At the CAM-B3LYP level, Al2SSe2 (Imm2) shows a calculated widest gap in the density of states around EF of 6.211 eV and a calculated energy separation between the highest filled and lowest empty states of 6.211 eV.
At the r2SCAN+SOC level, bixbyite lanthanum oxide shows a calculated widest gap in the density of states around EF of 3.901 eV and a calculated energy separation between the highest filled and lowest empty states of 3.901 eV. Experimentally, La2O3 (C-form, Ia-3) has an optical gap of 5.6 eV (film, onset of strong absorption, UV absorption edge).